DFT results

Within GGA-PBEsol, W2Si3C5 (space group R3m) (+1% [0001] uniaxial strain) is found to have a density of states within about 0.2 eV of the Fermi level of 0.269 states/eV per atom, an energy relative to the unstrained cell of 1.623 meV/atom and a uniaxial stress, positive in tension of 4.444 GPa.
Sr2ZrNbO6 (space group P4/mmm) was studied in GGA-PBEsol, where its density of states within about 0.2 eV of the Fermi level equals 0.219 states/eV per atom.